beta-Si3N4, iron interstitial defect, charge +2, spin 2, about Ci symmetry by HSE06 hybrid DFT → combined contribution of all iron atoms to the net spin magnetisation 3.73 electrons, combined contribution of all nitrogen atoms to the net spin magnetisation 0.26 electrons, combined contribution of all silicon atoms to the net spin magnetisation 0.01 electrons